Sn2Ge2Te7Se in No. 1; HSE06 (remark: doubtful: it includes the strain energy of another functional's geometry); mixing energy relative to SnGeSe4 and SnGeTe4 in the P-42c structure: 8.536 meV per atom